DFT results

| Compound | Theory | Remark | Result |
|---|---|---|---|
| crystalline Ti3W on amorphous ZrO2 with 7 O/nm² between them | DFT (r2SCAN) | a learned potential made the glass; this method failed its lab check | EWF 3.667 eV |
| LaAl0.5Y0.5O3/PbHfO3 on PbHfO3(001) | a dielectric-dependent hybrid + spin-orbit coupling | this method failed a lab check: barrier for electrons | CBO (PbHfO3 relative to LaAl0.5Y0.5O3) -2.156 eV |
| LaYO3(100) (Pnma) covered by Nb5Se4(100) (I4/m) | r2SCAN+rVV10 with HSE06 band edges | this method failed a lab check: a barrier's change between two metals on one substrate | electron barrier height 2.90 eV; hole barrier height 3.46 eV |
| NiGe(001) (Pnma) on top of HfO2(100) (P42/nmc) | r2SCAN+rVV10 | - | minimum interfacial distance 1.90 Å; interfacial dipole 1.55 eV |
| a-HfO2 covered by crystalline Pt3Nb, with 7 interfacial O atoms per nm² | DFT (r2SCAN) | a learned potential made the glass | Φm of the separated electrode 5.978 eV; work of separation W_sep without relaxation 3.473 J/m^2 |
| BaZrO3/SrxPb1−xZrO3 (x = 0.5) heterojunction, pseudomorphic on BaZr0.25Hf0.75O3(001) | a dielectric-dependent hybrid + spin-orbit coupling | - | VBO (BaZrO3 relative to Sr0.5Pb0.5ZrO3) -0.974 eV; calculated band gap of BaZrO3 5.208 eV; calculated band gap of Sr0.5Pb0.5ZrO3 4.475 eV |
| P-4m2 InGaSb2(100) [zincblende (110)] on F-43m SiGe(110) | r2SCAN+rVV10 with HSE06 band edges | - | VBO (InGaSb2 relative to SiGe) 0.01 eV; CBO (InGaSb2 relative to SiGe) -0.88 eV |
| LaGaO3(110) (Pnma) on top of GeO2(10-10) (P3121) | r2SCAN+rVV10 | - | minimum interfacial distance 1.72 Å |
| a-MgZrO3 in contact with Ge | DFT (r2SCAN) | a learned potential made the glass; this method failed its lab check | insulator density 4.395 g/cm3; ε_inf (insulator) 3.787 |
| Pd(001) deposited on Ga2O3(01−12) (corundum type) | r2SCAN+rVV10 | this method failed a lab check: a work of adhesion's change between two substrates | interfacial cleavage energy 1.72 J/m^2; work of adhesion Wad (at most 2γ_metal) 1.72 J/m^2; equilibrium wetting angle θeq 100 deg |
| AlGaN2(010) (Pmc21) on top of TiC(100) (Fm-3m) | r2SCAN+rVV10 | this method missed its lab check | out-of-plane static dielectric constant of the film 8.78 |
| a-SiO2/largely crystalline HfO2 with a dipole layer of mixed oxide, 75% Al plus 25% B | DFT (r2SCAN) | a learned potential made the glass | shift in threshold voltage 0.130 V; thickness increment Δt 1.997 Å; (E − E_crystalline oxide) per cation 0.375 eV |
| GaP(100) (F-43m)/ZnS(100) (F-43m) heterojunction, fit 2 | r2SCAN+rVV10 with dielectric-dependent hybrid r2SCAN band edges | this method missed its lab check | CBO (GaP relative to ZnS) -0.70 eV |
| TiSe–β-Ga2O3(001) interface | DFT (r2SCAN) | - | γ_int -1.86 J/m^2 |
| MoTeSe/HfS2 vdW heterojunction | r2SCAN+rVV10 with HSE06 band edges | - | CBO (MoTeSe relative to HfS2) 0.643 eV |
| NiS(10-11) (R3m) on top of Na3P(10-10) (P63/mmc) | r2SCAN+rVV10 | - | minimum interfacial distance 2.16 Å; interfacial dipole 2.88 eV |
| Pnnm PtO2(110) on F-43m InSb(110) | r2SCAN+rVV10 | - | work of separation (WoS) 2.04 J/m^2; minimum interfacial distance 2.12 Å; interfacial dipole 2.75 eV |
| a-ZrO2 covered by crystalline V3AlC4, with 4.5 interfacial O atoms per nm² | DFT (r2SCAN) | a learned potential made the glass; this method failed its lab check | EWF 3.714 eV |
| amorphous Al0.6Zr0.4O1.7 on Ge | dielectric-dependent PBE0 | a learned potential made the glass; this method failed its lab check | calculated insulator band gap 6.637 eV |
| MnBi(10-10) (P63/mmc) on top of ZnTe(110) (F-43m) | r2SCAN+rVV10 | - | minimum interfacial distance 2.72 Å; interfacial dipole -0.04 eV |
| crystalline Ag3Pt on amorphous HfSiO4 with 2 O/nm² between them | DFT (r2SCAN) | a learned potential made the glass; this method failed its lab check | EWF 5.958 eV |
| Cu3Al(001) (Pmmn) on top of Ga2Te5(101) (I4/m) | r2SCAN+rVV10 | this method failed a lab check: work of separation | work of separation (WoS) 1.20 J/m^2 |
| Immm CsO(011) on Pm-3m SrTiO3(110) | r2SCAN+rVV10 with HSE06 band edges | - | VBO (CsO relative to SrTiO3) 2.51 eV; CBO (CsO relative to SrTiO3) 2.41 eV |
| PdCu3–InAs(100) interface | r2SCAN with HSE06 band edges | this method failed its lab check | electron barrier height -0.34 eV; hole barrier height 0.59 eV |
| Co2MnSn(100) (Fm-3m) on top of ThOSe(001) (P4/nmm) | r2SCAN+rVV10 | - | minimum interfacial distance 2.34 Å; interfacial dipole -0.62 eV |
| single-layer h-BN on a VS2 electrode | r2SCAN+rVV10 with HSE06 band edges | - | electron barrier height 4.445 eV; hole barrier height 1.175 eV |
| a-Mg0.9Zn0.1O in contact with 4H-SiC | DFT (r2SCAN) | a learned potential made the glass | insulator density 3.259 g/cm3; ε_inf (insulator) 3.014 |
| InN(11-20) (P63mc)/TlAsS2(001) (P21/c) heterojunction | r2SCAN+rVV10 with HSE06 band edges | - | VBO (InN relative to TlAsS2) -0.54 eV; CBO (InN relative to TlAsS2) -2.02 eV |
| ZrGa–c-BN(110) interface | DFT (r2SCAN) | - | γ_int 2.86 J/m^2 |
| a-HfSiO4 covered by Co3Si | r2SCAN with HSE06 band edges | a learned potential made the glass; doubtful | hole barrier height 4.24 eV |
| PbI2 on MoTe2 | r2SCAN+rVV10 with HSE06 band edges | this method failed a lab check: barrier for holes | VBO (MoTe2 relative to PbI2) 1.711 eV |
| P-6m2 TaN(11-20) on Pmc21 ScAlN2(100) [wurtzite (11-20)] | r2SCAN+rVV10 with HSE06 band edges | this method failed a lab check: a barrier's change between two metals on one substrate | electron barrier height 1.72 eV; hole barrier height 2.49 eV |